Q: What does PBEsol give for a Co-for-Cu substitution (CoCu) in AlCu (C2/m) (Cu site with multiplicity 2 and Wyckoff letter a, axes chosen so that β = 125°) (remark: not checked against measurements)?
A: The ΔE_f relative to the most stable Co site (Cu-rich limit set by E_f = 0 for a native defect) is 0.25 eV, the ΔE_f relative to the most stable Co site (Al-rich limit set by E_f = 0 for a native defect) is 0.25 eV and the formation energy relative to the most stable Co site, at the midpoint of the chemical potential range is 0.25 eV.

Q: What does RPBE give for Co on Al's site in Al3Zr (I4/mmm) (the 4d Al site, D023 structure) (remark: not checked against measurements; it's magnetic in only some functionals)?
A: The ΔE_f relative to the most stable Co site (Al-rich limit set by E_f = 0 for a native defect) is 1.21 eV, the ΔE_f relative to the most stable Co site (Zr-rich limit set by E_f = 0 for a native defect) is 0.27 eV and the formation energy relative to the most stable Co site, at the midpoint of the chemical potential range is 0.27 eV.